First-principles data

1. GaBPSb (No. 24): revTPSS (remark: doubtful: it includes the strain energy of another functional's geometry) ΔHf 0.1 eV per atom
2. Nb2OSe3 (No. 156): rVV10 ΔHf -1.1 eV per atom
3. Pb2AlNbO6 (No. 225): r2SCAN ΔHf -2.4 eV per atom
4. Ga2Al3N3P2 (No. 160): r²SCAN+SOC ΔHf -0.7 eV per atom
5. MgCdGe2Bi2As2 (No. 5): HSE06 (remark: doubtful: it includes the strain energy of another functional's geometry) ΔHf -0.1 eV per atom
6. In3Ga2P3Bi2 (No. 160): HSE06 ΔHf -0.1 eV per atom
7. Ta2C (Fd-3m): optB88-vdW (remark: doubtful: it includes the strain energy of another functional's geometry) ΔHf -0.5 eV per atom; vs observed: Ta2C (P-3m1): formation enthalpy = -210 kJ/mol (298.15 K)
8. Y2Sc2CSn2 (No. 139): SCAN (remark: doubtful: it includes the strain energy of another functional's geometry) ΔHf -1.0 eV per atom